Computed values

Calculations on CaMg2P2 (No. 164) (-1.2% uniaxial strain along [0001]) with DFT-r2SCAN yield a strain energy of 0.975 meV atom⁻¹ and a stress along the uniaxial loading direction (positive for tension) of -1.181 GPa. With DFT-PBEsol, we obtain for WPt3 (Pm-3m) a ΔEf of -0.05 eV/atom. Calculations on MnIn (P6/mmm) (+1% uniaxial strain along [11-20]) with DFT-HSE06 yield a calculated Eg of 0.00 eV. With PET-OMat-S (machine-learned potential), we obtain for BaCo2SbAs (No. 107) a bulk modulus K of 56 GPa.